{"formula": "B3 aluminium arsenide", "case": "Si(Al)-Si(Al) complex, Cs geometry, charge q = 0", "xc": "r2SCAN", "remark": "the defect has a further local mode, which wasn't calculated", "⟨d(Si–As)⟩ over 4 neighbours for the defect's Si with the shorter nearest As separation (64-site supercell, one k-point) [angstrom]": 2.392, "mean silicon–arsenic neighbour distance (3 neighbours), defect's Si lying farther from its nearest As, 64-site cell, single-k-point sampling [angstrom]": 2.401, "total spin moment m_spin [μB]": 0}